Crystal; Symmetry; System; Method; Remark; Energy of substitution [eV]
In₂Ga₃AlAs₆ (indium gallium aluminum arsenide); No. 25; Sn_As (site 4 of 4), 1 in 12; r2SCAN+D3(BJ); doubtful: it includes the strain energy of another functional's geometry; 1.6
intermetallic CaLa₂Zn₃; No. 123; Cd_Zn (next to 4 Ca and 4 La), 1 in 12; DFT-HSE06; -; -0.2
intermetallic AuCuSn₂; No. 2; As_Sn (site 3 of 3), 1 in 12; DFT-r2SCAN; -; 0.4
B₆PAs₃Sb₂; No. 156; Se_As (site 1 of 3), 1 in 12; DFT-PBEsol; -; 1.4